First-principles data

formula	symmetry	functional	result	experiment
MnB2	P63/mmc	HSE06 hybrid DFT	calculated energy gap 0.00 eV	MnB2 (P6/mmm): band gap = 0 eV (a metal, no gap)
Zr6CN5	P-31m	DFT-LDA	volume per atom 11.8 Å3/atom	-